crystal & symmetry & system & method & remark & formation energy E$_f$ [eV] \\
\hline
AuGa$_2$La & R-3m & neutral La on the Au site, 32-atom cell, chemical potentials of the pure elements & HSE06 & doubtful: it includes the strain energy of another functional's geometry & 1.75 \\
YAuSi & P63mc & neutral Au vacancy, 24-atom cell, from the pure elements & PBEsol & - & 2.03 \\
BCa$_2$N & C2/m & neutral native Ca interstitial, 24-atom cell, chemical potentials of the pure elements & r2SCAN+D4 & doubtful: it includes the strain energy of another functional's geometry & 3.22 \\
BFN & P4/mmm & neutral Fe vacancy defect, 40-atom cell, chemical potentials of the pure elements & PBEsol & not the ground state & 1.70 \\
Ag$_4$Pd$_5$ & I4/mmm & neutral Ag vacancy defect, supercell of 27 atoms, under silver-rich conditions & r2SCAN+rVV10 & - & 1.55 \\
Cd$_3$Hg$_3$S$_5$Te & Cm & neutral S vacancy defect (site 3 of 3), 36-atom cell, chemical potentials of the pure elements & HSE06 & doubtful: it includes the strain energy of another functional's geometry & 2.05 \\
Al$_2$AsGa$_2$P$_3$ & P1 & neutral As on the P site (site 5 of 6), 32-atom cell, chemical potentials of the pure elements & PBEsol+D3(BJ) & doubtful: it includes the strain energy of another functional's geometry & 0.24 \\
ZrI4 & C2/c & neutral Zr vacancy, 40-atom cell, Zr-rich & PET-OMat-S+D3(BJ) (machine-learned potential) & - & 5.51 \\
Ca2SnBi4 & I4/mmm & neutral Ca vacancy, 28-atom cell, from the pure elements & SOGGA & doubtful: it includes the strain energy of another functional's geometry & 2.44 \\
Cs4HgP2 & R-3m & neutral Hg-on-P antisite, 28-atom cell, from the pure elements & PET-OMat-S (machine-learned potential) & - & 1.16 \\
AgPt$_3$Zn$_2$ & P4/mmm & neutral Zn vacancy defect, 24-atom cell, chemical potentials of the pure elements & PBEsol & - & 2.34 \\
GaIn$_3$S$_2$Se$_2$ & Cm & neutral native S interstitial, 24-atom cell, chemical potentials of the pure elements & optB86b-vdW & doubtful: it includes the strain energy of another functional's geometry & 1.10 \\
Al$_3$N$_6$Sc$_2$Y & P-3m1 & neutral Al on the Y site, 48-atom cell, chemical potentials of the pure elements & HSE06 & doubtful: it includes the strain energy of another functional's geometry & 1.03 \\
CaF$_4$Mg & C2/c & neutral Mg vacancy defect, 24-atom cell, chemical potentials of the pure elements & r2SCAN+D3(BJ) & doubtful: it includes the strain energy of another functional's geometry & 13.45 \\
Cr$_2$Mo & P6$_3$/mmc & neutral C at an interstitial site, supercell of 36 atoms, under chromium-rich conditions & BEEF-vdW & doubtful: it includes the strain energy of another functional's geometry & 0.56 \\
MnPt$_8$ & I4/mmm & neutral Mn on the Pt site (next to 1 Mn and 11 Pt), supercell of 27 atoms, under platinum-rich conditions & r²SCAN & - & 0.69 \\
Heusler AlCo$_2$Nb & Fm-3m & neutral Nb on the Co site, 32-atom cell, chemical potentials of the pure elements & HSE06 & doubtful: it includes the strain energy of another functional's geometry & 3.34 \\
GeIn$_4$S$_3$ & I4/mmm & neutral In vacancy defect (next to 1 Ge and 5 S), 32-atom cell, chemical potentials of the pure elements & r2SCAN+SOC & doubtful: it includes the strain energy of another functional's geometry & 0.26 \\
AlCo$_4$Cu$_7$ & Cm & neutral Co vacancy defect (next to 1 Al, 2 Co and 9 Cu), 36-atom cell, chemical potentials of the pure elements & PET-OMat-S (machine-learned potential) & - & 0.77 \\
In3Al2N3As2 & Cm & neutral F interstitial, 30-atom cell, from the pure elements & r2SCAN+SOC & - & -2.83 \\
Cu$_8$Pt & I4/mmm & neutral Cu vacancy defect (next to 10 Cu and 2 Pt), supercell of 27 atoms, under copper-rich conditions & PBEsol & - & 1.40 \\
Al$_2$In$_3$NP$_4$ & Cm & neutral In vacancy defect (next to 4 P), 30-atom cell, chemical potentials of the pure elements & HSE06 & doubtful: it includes the strain energy of another functional's geometry & 4.38 \\
Y5Sc3 & P4mm & neutral Sc vacancy (next to 6 Sc and 6 Y), 32-atom cell, Sc-rich & PBEsol & - & 1.65 \\
BeO & Pm-3n & neutral O interstitial, 48-atom cell, O-rich & PBEsol+D3(BJ) & doubtful: it includes the strain energy of another functional's geometry & 1.60 \\
CaSe$_8$Y$_6$ & Fm-3m & neutral B at an interstitial site, 60-atom cell, chemical potentials of the pure elements & LDA & doubtful: it includes the strain energy of another functional's geometry & 2.25 \\
As$_2$BaIrNi & I-4m2 & neutral Ba vacancy defect, 25-atom cell, chemical potentials of the pure elements & vdW-DF-C09 & doubtful: it includes the strain energy of another functional's geometry & 3.49 \\
BCaNi$_3$Pd & P6/mmm & neutral Pd vacancy defect, 36-atom cell, chemical potentials of the pure elements & rev-vdW-DF2 & doubtful: it includes the strain energy of another functional's geometry & 1.56 \\
FeNbO$_6$Pb$_2$ & Amm2 & neutral native O interstitial, 30-atom cell, chemical potentials of the pure elements & PBEsol & not the ground state & 0.82 \\
BaFMnP & P4/nmm & neutral native P interstitial, 32-atom cell, chemical potentials of the pure elements & HSE06 & doubtful: it includes the strain energy of another functional's geometry & 2.66 \\
ZnTiN2 & I-42d & neutral Zn-on-N antisite, 40-atom cell, from the pure elements & r2SCAN+D3(BJ)-ATM & - & 6.15 \\
ordered Mg$_{0.5}$Zn$_{0.5}$O & Pmc2$_1$ & neutral O vacancy defect (site 2 of 2), 32-atom cell, chemical potentials of the pure elements & PBEsol & - & 4.84 \\
Ta2NbNi3Al6 & Cm & neutral Nb-on-Al antisite (site 3 of 6), 36-atom cell, from the pure elements & HSE06 & doubtful: it includes the strain energy of another functional's geometry & -0.16 \\